Simulation summary

MoWSi$_{4}$ in No. 65; GGA-PBEsol; lowest optical phonon at the zone centre (negative if imaginary): 176.0 cm⁻¹
GeSi4C in P3m1; GGA-PBEsol; lowest optical phonon at the zone centre (negative if imaginary): 81.24 cm⁻¹
ScInGaN$_{3}$ in No. 156; GGA-PBEsol; lowest optical phonon at the zone centre (negative if imaginary): 110.8 cm⁻¹; mean electronic relative permittivity: 9.404; long-wavelength refractive index (mean over directions): 3.067
CrAu$_{3}$ in No. 221; SevenNet-0 (machine-learned potential); lowest optical phonon at the zone centre (negative if imaginary): 32.56 cm⁻¹